An O atom (bonded to 1 In, 1 Ga and 1 Zn; 2.83 Å from the defect) at interstitial H (charge -1; as H on metal; nearest metals Zn at 1.7 Å, In at 1.8 Å, Ga at 2.5 Å, Zn at 3.3 Å and Zn at 3.3 Å) in amorphous phase of InGaZnO₄ (270 K/ps quench) was studied in r2SCAN meta-GGA (remark: not checked against measurements; a learned potential made the glass; usually not the lowest form at this charge; without the cell's charged background, about 0.2 eV higher per unit of positive charge; with the core hole its sign may differ), where its initial-state chemical shift of the O 1s binding energy from its mean in the defect-free film equals -0.12 eV and its initial-state O 1s core-level binding energy shift relative to the same atom in the defect-free structure equals -0.12 eV.